Calculated properties

1. Pb2GeBr6 (space group P-31m), neutral Pb-on-Br antisite, 27-atom cell, from the pure elements: PET-OMAD-S (machine-learned potential) (remark: doubtful: it includes the strain energy of another functional's geometry) E_f 3.09 eV
2. CaSnN2 (space group I-42d), neutral Sn interstitial, 32-atom cell, from the pure elements: PBEsol E_f 4.98 eV
3. Hf₃TaS₄Se₄ (space group Cm), neutral missing Se atom (site 1 of 4), 24-atom cell, from the pure elements: rev-vdW-DF2 (remark: doubtful: it includes the strain energy of another functional's geometry) E_f 3.63 eV
4. Y8Sn5Bi (space group I-4), neutral Sn vacancy (site 2 of 2), 28-atom cell, from the pure elements: r2SCAN E_f 3.50 eV
5. FeCo2Ga (space group P4/mmm), neutral Ga vacancy, 32-atom cell, from the pure elements: PET-OMat-S (machine-learned potential) E_f 2.64 eV
6. Ta₂WSi₂ (space group P4/mbm), neutral missing W atom, 30-atom cell, from the pure elements: r2SCAN E_f 1.74 eV
7. HgCrF₆ (space group R3̄), neutral interstitial Ar, 32-atom cell, from the pure elements: HSE06 (remark: doubtful: it includes the strain energy of another functional's geometry) E_f 2.07 eV
8. HfRhP (space group P31m), neutral missing P atom (next to 3 Hf and 6 Rh), 27-atom cell, from the pure elements: MACE-MPA-0 (machine-learned potential) E_f 1.29 eV
9. Sc₂TiZnN (space group P4/mmm), neutral N self-interstitial, 30-atom cell, from the pure elements: HSE06 (remark: doubtful: it includes the strain energy of another functional's geometry) E_f -2.43 eV
10. CuIn₄ (space group C2/m), neutral interstitial N, 30-atom cell, In-rich: r2SCAN (remark: doubtful: the cell may not be fully relaxed) E_f 1.03 eV
11. CaPd₂P₂ (space group P2/m), neutral antisite P on the Pd sublattice (site 2 of 2), 30-atom cell, from the pure elements: PBEsol E_f 2.10 eV
12. Ca2ZnSn (space group P4/mmm), neutral Sn-on-Zn antisite, 32-atom cell, from the pure elements: vdW-DF2 (remark: doubtful: it includes the strain energy of another functional's geometry) E_f 0.18 eV
13. ScRuNiSi₂ (space group I4̄m2), neutral missing Ni atom, 25-atom cell, from the pure elements: PBEsol E_f 2.47 eV
14. In₅Al₃P₇As (space group R3m), neutral antisite As on the P sublattice (site 2 of 7), 64-atom cell, from the pure elements: r²SCAN-L (remark: doubtful: it includes the strain energy of another functional's geometry) E_f 0.21 eV
15. AuBe5-type UNi₅, neutral antisite U on the Ni sublattice (6-fold site), 24-atom cell, Ni-rich: HSE06 (remark: doubtful: it includes the strain energy of another functional's geometry) E_f 2.43 eV
16. Ba₃Zn₄Ga₂ (space group C2/m), neutral missing Ga atom, 27-atom cell, from the pure elements: PET-OMat-S (machine-learned potential) E_f 0.95 eV